Calculated properties

[r2SCAN+rVV10] CsIn2GaTh3Te3 [C2/m]: crystallographic density Dx = 7.05 g/cc, energy relative to competing phases = 39 meV per atom, atomization energy per atom = 4.58 eV atom⁻¹, density of states at the Fermi energy = 0.24 per eV per atom
[r²SCAN] Ta2AcCsO7 [P4/mmm, tetragonal]: crystallographic density Dx = 7.84 g/cc, energy relative to competing phases = -4 meV per atom, atomization energy per atom = 6.84 eV atom⁻¹
[r²SCAN] BaMg2Al2N4 [P4/m]: crystallographic density Dx = 4.26 g/cc, energy relative to competing phases = -11 meV per atom, atomization energy per atom = 4.75 eV atom⁻¹
[r²SCAN] Bi2Mo3O12 [P21/c]: crystallographic density Dx = 6.21 g/cc, energy relative to competing phases = -3 meV per atom, atomization energy per atom = 5.18 eV atom⁻¹; vs experimental value: density = 5.95 g/cm³
[r²SCAN] GaHfRu2 [Fm-3m, cubic]: crystallographic density Dx = 12.34 g/cc, energy relative to competing phases = 17 meV per atom, atomization energy per atom = 6.09 eV atom⁻¹, density of states at the Fermi energy = 0.88 per eV per atom
[r²SCAN] Ti12Zn5LiO30 [Cm, monoclinic]: crystallographic density Dx = 4.19 g/cc, energy relative to competing phases = 55 meV per atom, atomization energy per atom = 6.00 eV atom⁻¹
[rev-vdW-DF2] Zr2AsTe2 [R-3m]: crystallographic density Dx = 6.62 g/cc, energy relative to competing phases = -25 meV per atom, density of states at the Fermi energy = 0.40 per eV per atom
[r²SCAN] Cs2Mg5B12F48 [P-1, triclinic]: crystallographic density Dx = 2.25 g/cc, energy relative to competing phases = 13 meV per atom, atomization energy per atom = 5.16 eV atom⁻¹